DFT results

BaNi2Si (space group Pmmn)
functional: phonons alone in PBEsol, at 300 K
electron mean free path λ (300 K): 9.5 nm